NdIrIn$_2$ [Cmcm] was studied in r²SCAN+rVV10, where its elongation of the equilibrium shape equals 1.01, its flatness of the equilibrium shape equals 1.109, its share of the equilibrium shape on its main form of face equals 33 %, its mean surface energy of the equilibrium shape equals 1.27 J/m², its formation energy of a 5 nm particle equals -0.434 eV per atom and its sphericity of the equilibrium shape equals 0.95.

ordered W$_{0.875}$Mo$_{0.125}$ [R-3m] was studied in r2SCAN, where its elongation of the equilibrium shape equals 1, its flatness of the equilibrium shape equals 1, its mean surface energy of the equilibrium shape equals 3.59 J/m², its formation energy of a 5 nm particle equals 0.440 eV per atom and its sphericity of the equilibrium shape equals 0.96.